Al on Ga's site next to N on O's site in InGaZnO4 in P2/m (Ga and Zn ordered in rows, charge +2, C1 but nearly Cs symmetry) was studied in DFT-r2SCAN (remark: the defect has a further local mode, which wasn't calculated), where its bond length r(N–O) in the defect centre equals 1.399 Å, its interatomic distance d_Al–O from the defect Al, averaged over 3 adjacent O atoms equals 1.779 Å and its total spin magnetic moment equals 1 μB.
A N_O center in α-aluminium oxide (charge +2, C1 symmetry) was studied in PBEsol at r2SCAN's lattice, where its bond length r(N–O) in the defect centre equals 1.475 Å.
Within DFT-r2SCAN, the N_O–Si_In center in bixbyite indium sesquioxide in Ia-3, cubic (charge +3, C1 symmetry) is found to have a bond length r(N–O) in the defect centre of 1.370 Å, an interatomic distance d_Si–O from the defect Si, averaged over 2 adjacent O atoms of 1.731 Å and a total spin magnetic moment of 1 μB.
Within RPBE at r2SCAN's lattice, the Ca_Hf–N_O center in monoclinic hafnium dioxide (charge 0, at a 3-fold site of O, C1 symmetry) is found to have a bond length r(N–O) in the defect centre of 1.390 Å.